Computed values

With HISS, we obtain for an O vacancy with added H near the interface of amorphous HfO2 on amorphous InGaZnO4 (0.8 Å into the amorphous InGaZnO4 from interface 1) (remark: one site in one model; shallow levels aren't counted; the passivant doesn't stay bonded at the defect; includes a wider rearrangement of the stack) a q for E_VBM ≤ E_F ≤ E_CBM in a-InGaZnO4 of 3 e. Calculations on Zn_i near the amorphous SiO2/amorphous InGaZnO4 interface, model 2 (6.6 Å into the amorphous InGaZnO4 from interface 2, bonded to 4 O at charge +2) with TASK (remark: one site in one model; shallow levels aren't counted; includes a wider rearrangement of the stack; the defect moves or rebonds away from this site) yield a q for E_VBM ≤ E_F ≤ E_CBM in a-InGaZnO4 of 2 e.